* HgTe in F-43m: HSE06+SOC undoped Seebeck coefficient at room temperature in the density-of-states scattering model -75 uV/K, undoped Seebeck coefficient at 600 K in the density-of-states scattering model -66 uV/K, undoped Seebeck coefficient at 900 K in the density-of-states scattering model -60 uV/K